{"compound": "bare TiO2(110) in the rutile structure", "system": "ordered monolayer of the carboxylic acid C12H24O2 (R-COOH → RCOO* + H*, R = undecyl, H* on a surface anion), 2.61 molecules/nm², 1 per cell", "method": "rev-vdW-DF2", "remark": "not checked against measurements; sensitive to the slab's thickness", "reaction energy per molecule relative to the uncoated surface and gas-phase molecules (negative = favorable) [eV]": -2.49, "ΔE_rxn per unit area (vs uncoated surface + gas, negative if exothermic) [eV/nm²]": -6.5}
{"compound": "pristine (111) facet of Pt", "system": "ordered monolayer of the sulfonic acid C10H5F17O3S (R-SO3H → RSO3* + ½ H2, R = 1H,1H,2H,2H-perfluorodecyl), 3.75 molecules/nm², 1 per cell", "method": "r2SCAN+rVV10 on rev-vdW-DF2 geometries", "remark": "not checked against measurements; includes a rearrangement of the surface", "reaction energy per molecule relative to the uncoated surface and gas-phase molecules (negative = favorable) [eV]": -1.67}
{"compound": "pristine (110) facet of Ta", "system": "ordered monolayer of the carboxylic acid C12H24O2 (R-COOH → RCOO* + ½ H2, R = undecyl), 4.35 molecules/nm², 1 per cell", "method": "optB88-vdW on rev-vdW-DF2 geometries", "remark": "not checked against measurements; a carboxylate has bent over, and binds through its carbon too", "reaction energy per molecule relative to the uncoated surface and gas-phase molecules (negative = favorable) [eV]": -4.52}
{"compound": "bare Ni(111)", "system": "ordered monolayer of the thiol C10H5F17S (R-SH → RS* + ½ H2, R = 1H,1H,2H,2H-perfluorodecyl), 3.21 molecules per nm², 1 per cell", "method": "r2SCAN+rVV10 on rev-vdW-DF2 geometries", "remark": "not checked against measurements", "reaction energy per molecule relative to the uncoated surface and gas-phase molecules (negative = favorable) [eV]": -2.77, "WF of the uncoated surface [eV]": 5.02}